DFT results

[rev-vdW-DF2] Al(CH3CH(CH2)CH3)(iPr-amd) adsorbed on Al/Cu-terminated θ-CuAl2(101), iPr-amd: N,N'-diisopropylacetamidinate: shortest bond from adsorbate Al to surface Cu = 2.39 Å, shortest bond from adsorbate Al to surface Al = 2.95 Å, shortest bond from adsorbate N to surface Al = 2.09 Å, longest Al-C bond length within the adsorbate = 2.46 Å, longest C-C bond length within the adsorbate = 1.54 Å, longest Al-N bond length within the adsorbate = 2.08 Å